DFT results

At the r²SCAN level, Pt<sub>5</sub>Li<sub>4</sub>O<sub>12</sub> [P-1, no. 2] shows a ΔE<sub>f</sub> of -1.13 eV/atom. At the r²SCAN+U level, FeNi<sub>2</sub>LiO<sub>4</sub> [Cmmm, no. 65] shows a ΔE<sub>f</sub> of -1.58 eV/atom. At the r²SCAN level, GaOsRuFe [F-43m, no. 216] shows a ΔE<sub>f</sub> of -0.09 eV/atom. At the r²SCAN level, Tl2Ra2O5 [Ima2] shows a ΔE<sub>f</sub> of -1.69 eV/atom.